Computed values

Calculations on V_In near the HfO2/In-terminated InAs(001) interface (6.7 Å into the InAs from interface 2, the lower cation-terminated (001) face of InAs against HfO2, at a site bonded to 4 As) with HSE06 hybrid DFT (remark: one site in one model; one charge is only metastable; the defect moves or rebonds away from this site; this method missed its lab check) yield a (+1/-3) charge transition level above the VBM of InAs of 0.59 eV, a (+1/-3) charge transition level below the CBM of InAs of -0.34 eV, a (+1/-3) charge transition level above the VBM of amorphous HfO2 of 2.67 eV and a (+1/-3) charge transition level below the CBM of amorphous HfO2 of 2.89 eV.